Within DFT-PBEsol, the band of the O-H stretch of weakly hydrogen-bonded OH bonded to Si (the lower in wavenumber of 2 such; one mode per cell) at the reacting site before the step O-HfBr3* + NH3 → O-HfBr2(NH2)* + HBr (earlier: HfBr4 binds at O-H and loses Br as HBr) on SiO2(101) (α-cristobalite, 4.9 single silanols/nm²) (1.6 nm² cell) is found to have an average length of the bonds undergoing the stretching vibration of 0.986 Å.

Within r²SCAN+rVV10, the band of the Ge-H stretch of GeH bonded to three Si (2 modes per cell) at the reacting site before the step H* + H* → H2(g) (at two neighbouring top atoms (Ge-H and Ge-H)) on hydrogen-terminated Si(111) surface (1.2 nm² cell) is found to have an average length of the bonds undergoing the stretching vibration of 1.542 Å and an interatomic force constant along the bond axis, from the Cartesian Hessian of 14.9 eV/Å².

The band of the Si-N stretch of NH2 bonded to Si (mixed with the motion of the slab's own bonds; 4 modes per cell) at the reacting site before the step N-H* + HfCl4 → N-HfCl3* + HCl on amorphous Si3N4 with 4.3 NH2/nm² and 4.3 NH/nm² (1.2 nm² cell) was studied in rev-vdW-DF2 (remark: one small patch, and a learned potential made the glass), where its average length of the bonds undergoing the stretching vibration equals 1.745 Å.

Within rev-vdW-DF2, the band of the O-H stretch of hydrogen-bonded OH bonded to two Hf (one mode per cell) at the reacting site after the step O-H* + RuCp2 → O-Ru(C5H5)* + CpH on hydroxylated m-HfO2(-111) (2.3 terminal OH and 2.3 μ-OH per nm²) (1.3 nm² cell) (remark: the product may have lower forms) is found to have an average length of the bonds undergoing the stretching vibration of 1.005 Å.